First-principles data

LaFeSi3(100) slab (space group I4mm, tetragonal), 4.1 Å film by PBEsol+SOC -> magnetic moment 0.45 μB/atom
TiPt, (110) film, about 8 Å thick, with Au for the outermost Pt by HISS -> work function 4.40 eV
Au2Ag (space group Fddd), Cd substituting for Ag, 1 in 8 by PET-OMat-S (machine-learned potential) -> substitution energy -0.33 eV
ordered Al0.5In0.5B3N3P (space group C2, monoclinic) by r2SCAN+D3(BJ) -> mean distance from Al to its 5 nearest neighbours 1.986 Å, mean distance from In to its 5 nearest neighbours 2.947 Å